| formula | symmetry | case | theory | result |
|---|---|---|---|---|
| β-MoSi2 | P6222 | +2.4% biaxial strain in the (10-10) plane, other dimensions held | r2SCAN | lowest optical phonon at the zone centre (negative if imaginary) 194.4 cm⁻¹ |
| Zr<sub>4</sub>W | I4/m | - | EAM (force field) | lowest optical phonon at the zone centre (negative if imaginary) 86.14 cm⁻¹ |
| Ag<sub>5</sub>Cu | P4/mmm | - | r2SCAN | lowest optical phonon at the zone centre (negative if imaginary) 56.01 cm⁻¹ |
| LiRh<sub>2</sub>NiC | P4/mmm | - | LDA | lowest optical phonon at the zone centre (negative if imaginary) -46.50 cm⁻¹ |
| YCo | Cmcm | at the lattice parameters of YGe | SevenNet-l3i5 (machine-learned potential) | lowest optical phonon at the zone centre (negative if imaginary) 63.04 cm⁻¹ |
| Ga<sub>2</sub>CS | I-42d | at the lattice parameters of Al<sub>2</sub>CS | PBEsol | lowest optical phonon at the zone centre (negative if imaginary) 111.7 cm⁻¹; mean electronic relative permittivity 7.879; long-wavelength refractive index (mean over directions) 2.807 |
| zinc-blende SiGe | F-43m | +1.2% biaxial strain in the (110) plane | PET-MAD-S 1.6 (machine-learned potential) | lowest optical phonon at the zone centre (negative if imaginary) 400.2 cm⁻¹; mean lattice thermal conductivity at 300 K 131.7 W/(m K); mean lattice thermal conductivity at 300 K with a single isotope of each element 190.7 W/(m K) |
| RbAu<sub>3</sub>Se<sub>2</sub> | P-3m1 | - | PBEsol | lowest optical phonon at the zone centre (negative if imaginary) 36.11 cm⁻¹ |